Computed values

compound; case; method; Bader charge of the reacting Ru atom at the transition state [e]; Bader charge of the reacting C atom at the transition state [e]; Bader charge of the reacting H atom at the transition state [e]
bare Ru(0001); "reaction Ru(EtCp)2 → C14H17Ru* + H* (by C-H scission; Ru(EtCp)2 = bis(ethylcyclopentadienyl)ruthenium) at a full inhibitor layer of thiophene (bound by thiophene → C4H4S*; 2.5 per nm²), 1.57 nm² cell"; r2SCAN+rVV10; 0.16; -0.27; -0.01